Calculated properties

formula  symmetry  functional  mean atomic volume [Å^3/atom]
Bi4S4Br2ICl  Fmm2  SCAN+rVV10  31.3